Task: estimate the r²SCAN with semicore states result for an O atom (bonded to 2 In, 1 Ga and 1 Zn at 1.86 to 2.35 Å) in amorphous InGaZnO₄ (defect-free, quenched sample 7) (remark: such values missed their lab check; a learned potential made the glass).
Answer: oxygen-17 quadrupolar coupling C_Q 3.41 MHz